Simulation summary

When monoclinic P21/c-phase HfO₂ containing Ce on 6.25% of the cation sites, with the dopants filling one cation plane and then the adjacent one, normal to the polar phase's c axis (Hf₃₀Ce₂O₆₄ supercell, zero stress) is calculated with DFT-HSE06 (remark: not checked against measurements), the calculated VBM–CBM gap (counting any defect levels) is 4.1 eV. We ran r2SCAN+rVV10 on the (112̄0) 180° domain wall in wurtzite CdSe (IDB with armchair geometry) (remark: not checked against measurements; small changes of the gap are unreliable) and found that its calculated VBM–CBM gap (of a single domain, on the supercell's k-mesh) is 1.1 eV, its calculated VBM–CBM gap (with the walls, on the supercell's k-mesh) is 1.1 eV, its ΔE_v (relative to single domain) is 0.01 eV and its conduction band minimum relative to that of a single domain is 0.04 eV. We ran DFT-HSE06 on tetragonal (P42/nmc) HfO2 with Sc on 6.25% of the cation sites and Nb on 6.25% of the cation sites (stress-free, one quasi-random Hf28Sc2Nb2O64 cell) (remark: not checked against measurements; the tetragonal cell is distorted, and is tetragonal only on average) and found that its calculated VBM–CBM gap (counting any defect levels) is 5.0 eV. When wurtzite AlN:Hf with 6.25% cation-site substitution and 2.08% of cation sites vacant for charge compensation ((0001) layer biaxially strained by +1%, one Al₄₄Hf₃N₄₈ quasirandom cell, no configurational averaging) is calculated with HSE06 on r2SCAN+rVV10 geometries (remark: this method missed its lab check), the calculated VBM–CBM gap (counting any defect levels) is 3.9 eV.